DFT results

BaSrC2O6 [P21/m] by PBEsol → shear modulus (Hill average) 22.34 GPa, Young's modulus (Hill average) 59.44 GPa, highest zone-centre vibration of the computed cell 1503 cm⁻¹, Poisson's ratio (Hill average) 0.330, longitudinal speed of sound in a polycrystal 4.695 km/s, transverse speed of sound in a polycrystal 2.363 km/s
LaAu4Pd [F-43m, no. 216] by PET-MAD-S 1.6 (machine-learned potential) → shear modulus (Hill average) 25.18 GPa, Young's modulus (Hill average) 70.46 GPa, elastic constant C11 144.7 GPa, elastic constant C12 102.1 GPa, elastic constant C44 28.17 GPa, Poisson's ratio (Hill average) 0.399
Cu2CoCrO4 [C2/m, no. 12] by PBEsol → shear modulus (Hill average) 63.64 GPa, Young's modulus (Hill average) 171.3 GPa, largest spin moment on one atom 2.346 μB, Poisson's ratio (Hill average) 0.346, longitudinal speed of sound in a polycrystal 6.574 km/s, transverse speed of sound in a polycrystal 3.190 km/s
Zn4SeS2Te [Pmm2, no. 25] by rVV10 → shear modulus (Hill average) 16.35 GPa, Young's modulus (Hill average) 40.81 GPa, highest zone-centre vibration of the computed cell 272.4 cm⁻¹, energy of mixing from Zn4Se3Te and Zn4S3Te in the Pmm2 structure 4.071 meV/atom, Poisson's ratio (Hill average) 0.248
MgYAu2Zn2 [P-3m1, no. 164] by PET-OMAD-S (machine-learned potential) → shear modulus (Hill average) 34.67 GPa, Young's modulus (Hill average) 91.91 GPa, elastic constant C11 165.0 GPa, elastic constant C12 91.33 GPa, elastic constant C13 53.57 GPa, elastic constant C33 102.9 GPa
SrZrO3 [Imma, no. 74] by PBEsol → shear modulus (Hill average) 79.78 GPa, Young's modulus (Hill average) 205.1 GPa, Poisson's ratio (Hill average) 0.285, longitudinal speed of sound in a polycrystal 6.963 km/s, transverse speed of sound in a polycrystal 3.817 km/s; vs experiment: SrZrO3 (Pnma): Poisson's ratio 0.25; SrZrO3 (perovskite, Pnma): Young's modulus 170 GPa
SnGeSi4 [I-4m2, no. 119] by PET-OMat-S (machine-learned potential) → shear modulus (Hill average) 45.57 GPa, Young's modulus (Hill average) 112.3 GPa, elastic constant C11 137.3 GPa, elastic constant C12 25.86 GPa, elastic constant C13 47.60 GPa, elastic constant C33 112.6 GPa
In4P3As [P3m1, no. 156] by PET-OMat-S (machine-learned potential) → shear modulus (Hill average) 29.29 GPa, Young's modulus (Hill average) 74.49 GPa, elastic constant C11 95.68 GPa, elastic constant C12 38.79 GPa, elastic constant C13 26.99 GPa, elastic constant C33 112.4 GPa